1. Fe12BP5 (P-62m): r²SCAN shear modulus 108 GPa, Young's modulus 278 GPa
2. LiCa2Cu4FeO8 (P-4m2): r2SCAN+U shear modulus 66 GPa, Young's modulus 172 GPa
3. LiBeSb (F-43m): r²SCAN shear modulus 36.1 GPa, Young's modulus 88.3 GPa
4. Cu3PSe2S2 (Pmn2_1): r²SCAN shear modulus 34 GPa, Young's modulus 90 GPa
5. MnAl4 (Im-3m): r²SCAN shear modulus 60 GPa, Young's modulus 144 GPa
6. CsMnAs (P4/nmm): r2SCAN+rVV10 shear modulus 19 GPa, Young's modulus 46 GPa
7. Cr5O9 (C2/c): r2SCAN+U shear modulus 117 GPa, Young's modulus 298 GPa
8. LaThCo4B4 (Cmmm): r²SCAN shear modulus 98 GPa, Young's modulus 245 GPa
9. BeB2O4 (Pna2_1): r²SCAN shear modulus 168 GPa, Young's modulus 397 GPa
10. Mn2Nb20O17 (I4/mmm): r²SCAN shear modulus 126 GPa, Young's modulus 318 GPa
11. Sc2Mn3Co (C2/m): r²SCAN shear modulus 61 GPa, Young's modulus 148 GPa
12. MnFe4N5 (Imm2): r²SCAN shear modulus 55 GPa, Young's modulus 148 GPa